FePS in #14, arsenic replacing sulfur
functional: r2SCAN with HSE06 band edges
remark: further charges may be stable
no. of unpaired electrons for defect charge +1: 2
no. of unpaired electrons for defect charge -1: 0.00

Ba3As14 in #14, selenium replacing arsenic, atomic position 4e: 0.39, 0.56, 0.82
functional: r2SCAN+rVV10 with HSE06 band edges
no. of unpaired electrons for defect charge +1: 0.00
no. of unpaired electrons for defect charge 0: 1
no. of unpaired electrons for defect charge -1: 0.00

BxCr1−xAs (x = 0.967) in #216, random alloy
functional: r2SCAN
average boron–arsenic nearest-neighbour (NN) separation: 2.08 Å
average chromium–arsenic nearest-neighbour (NN) separation: 2.32 Å

monoclinic ZrO2 in P21/c, Cl on O's site next to N on O's site
functional: HSE06
remark: the host may rearrange around Cl_O–N_O(+2)
association energy (Cl_O• + N_O• → (Cl_O–N_O)••, energy released on pairing): 0.47 eV

zinc-blende boron nitride, Ag_i migration, q=+1
functional: RPA+ on HSE06's orbitals
remark: this method missed its lab check
activation energy for 3D migration: 1.42 eV

4H-carborundum in #186, Fe_i migration, q=+2
functional: r2SCAN
remark: At the highest saddle the closed shell isn't the lowest electronic state; If the spin changes on the way, to 4 unpaired electrons, the barrier in r2SCAN could be as low as 2.48 eV; If the spin changes on the way, to 4 unpaired electrons, the barrier in HSE06 could be as low as 2.27 eV; If the spin changes on the way, to 2 unpaired electrons, the barrier in r2SCAN in the smaller cell could be as low as 2.63 eV
barrier to migration along the (0 0 1) plane: 3.13 eV
upper bound on the 3D migration barrier: 3.68 eV

perovskite potassium magnesium trifluoride in #221, scandium replacing magnesium
functional: r2SCAN with HSE06 band edges
full width at half maximum of the emission band at 300 K for hole capture at charge 0: 0.82 eV

RbGdS2 in R-3m, (0001) surface, ending in half a plane of Rb over S
functional: r2SCAN+rVV10
half the trace of the surface stress tensor (tensile positive): 0.0 N/m

In2GaF5 in #15, zinc replacing gallium
functional: r2SCAN+rVV10 with HSE06 band edges
remark: further charges may be stable
acceptor ionization energy (0/-1): 1.04 eV
(0/-1) level's depth below the conduction band minimum: 1.87 eV

BaSi7N10 in #7, nitrogen self-interstitial, at the defect's most favorable μ limit
functional: r2SCAN with HSE06 band edges
defect formation energy at the valence band maximum (q = -3): 14.58 eV

alpha-Al2O3 in R-3c
functional: r2SCAN
energy above the hull (EAH): 0.0 meV per atom
cohesive energy: 6.45 eV atom⁻¹
D_calc: 3.99 g/cm^3
observed: cohesive energy = 6.342 eV per atom (hexagonal, 0 K), density = 3.97 g/cm³ (α (corundum), 298 K)

hexagonal Sb2Te in P-3m1, dilute Cu solute
functional: r2SCAN+rVV10
remark: it replaces Sb; with a chemical potential of 0.0 eV for the replaced atom
impurity solution energy relative to its pure element: 0.07 eV